First-principles data

## TlAlO₂ (space group R32, no. 155)
r²SCAN results
formation enthalpy: -2.33 eV per atom

## LiCaRuF₆ (space group P3̄1c, no. 163)
HSE06 results
calculated min. direct gap: 2.81 eV

## LiAcCl₄ (space group I4₁/a, no. 88)
HSE06 results
calculated min. direct gap: 6.96 eV
calculated E_gap with SO coupling: 6.83 eV
calculated direct band gap with SOC: 6.94 eV

## RbBaAs₃ (space group C2/m, no. 12)
HSE06 results
calculated energy gap: 0.97 eV

## Zr₂Co₂Ir₂ZnIn (space group P4̄m2, no. 115)
r²SCAN results
position of the reflectivity dip: 410 nm
R at the reflectance dip: 44 %

## La₃Rh₄Ge₄ (space group I4̄3m, no. 217)
r²SCAN results
La-5d N(EF) per eV per La atom: 1.06
La-4f N(EF) per eV per La atom: 0.067
Rh-4d N(EF) per eV per Rh atom: 0.86
Ge-4s N(EF) per eV per Ge atom: 0.019
Ge-4p N(EF) per eV per Ge atom: 0.32

## Pd₃₁Si₁₂ (space group P321, no. 150)
r²SCAN results
Pd 4d orbital occupancy per atom: 9.3
barycentre of the filled part of the Pd 4d band referenced to the Fermi energy: -3.34 eV
Si 3p orbital occupancy per atom: 2.7
barycentre of the filled part of the Si 3p band referenced to the Fermi energy: -4.47 eV

## LiTl₃Cl₆ (space group P2₁/c, no. 14)
r2SCAN with spin–orbit coupling results
r2SCAN gap with SOC: 1.89 eV

## LiU2PuS4 (space group P2/m)
r²SCAN results
volume per atom: 21.8 Å³/atom

## Ti₂VPd (space group Ama2, no. 40)
r²SCAN results
volume per atom: 15.4 Å³/atom

## CaRuRhP₂ (space group I4̄m2, no. 119), 99Ru Mössbauer spectrum
r²SCAN results
δ(Ru) relative to metallic Ru: -0.48 mm/s
quadrupole coupling eQV_zz at the Ru site: -0.18 mm/s
EFG Vzz (Ru): -2.30 ×10²¹ V/m²
EFG asymmetry parameter η at the Ru site: 0.00

## KHgInCl₆ (space group P3̄1c, no. 163)
r2SCAN+rVV10 results
conduction-band density-of-states effective mass: 0.63 m0
300 K effective density of conduction-band states NC: 1.3e+19 cm^-3
energy distance from the lowest conduction band to the next: 0.24 eV
effective hole mass: 10 m0
valence-band density-of-states effective mass: 20 m0
effective density of states in the valence band at 300 K: 2.3e+21 cm^-3